First-principles data

With transition-state theory on HSE06-D3(BJ)//r2SCAN+rVV10, we obtain for the reaction O-H* + Hf(MeCp)2Me(OMe) → O-Hf(MeCp)Me(OMe)* + MeCpH (first ligand exchange) on hydroxylated α-cristobalite SiO2(101) with 4.9 single silanols per nm² (1.63 nm² cell) (remark: r2SCAN+rVV10 missed its lab check on barriers) a log10 of the rate constant of crossing the barrier in s⁻¹ (from the adsorbed state, 100 °C) of -3.4, a log10 of the rate constant of crossing the barrier in s⁻¹ (from the adsorbed state, 200 °C) of 0.0, a log10 of the rate constant of crossing the barrier in s⁻¹ (from the adsorbed state, 300 °C) of 2.2 and a log10 of the rate constant of crossing the barrier in s⁻¹ (from the adsorbed state, 400 °C) of 3.7.